Simulation summary

Q: What does r²SCAN give for an oxygen–vacancy defect pair (O$_{\mathrm{i}}$–Va$_{\mathrm{Al}}$) in CaAl$_{4}$ in I4/mmm, tetragonal (vacancy on the 4d Al site) (remark: not checked against measurements)?
A: The relative formation energy of O (most stable site = 0) under extreme Al-rich conditions, at which a native defect forms at no energy cost is 0.40 eV, the relative formation energy of O (most stable site = 0) under extreme Ca-rich conditions, at which a native defect forms at no energy cost is 0.00 eV and the formation energy relative to the most stable O site, at the midpoint of the chemical potential range is 0.04 eV.

Q: What does HSE06-D3//r²SCAN+rVV10 give for CF$_{4}$ adsorbed at the bare (001) face of monoclinic HfO$_{2}$ (coverage 0.95 per nm², intact) (remark: not checked against measurements; the surface is metastable, as it has a lower form)?
A: The E$_{ad}$ (negative values indicate attraction to the surface) is -0.25 eV.